r2SCAN+rVV10 gives CaF2(110) on top of CuAlS2(101), coincidence cell 2 a work of separation of 0.926 J/m^2, a shortest interatomic distance across the interface of 1.74 angstrom and an interface dipole Δ of -3.38 eV.
a dielectric-dependent hybrid+SOC gives an Y0.5Bi0.5InO3/KTa0.75Sb0.25O3 heterostructure on KTa0.75Sb0.25O3(001) (remark: this method failed a lab check: barrier for electrons) a conduction band step from Y0.5Bi0.5InO3 to KTa0.75Sb0.25O3 of -1.26 eV.